Computed values

Within r²SCAN+rVV10 with HSE06 band edges, a Ge dopant on a Se site (Ge_Se) in monoclinic As2Se3 (on the 4e site with 2 As neighbours at a mean 2.43 Å, in the growth that favours it most, with chemical potentials relative to the elements of -0.44 eV for Ge and -0.23 eV for Se) (remark: an unsure finite-size correction; not checked against measurements) is found to have a defect formation energy of the +4 charge state for E_F at the valence band edge of 0.90 eV.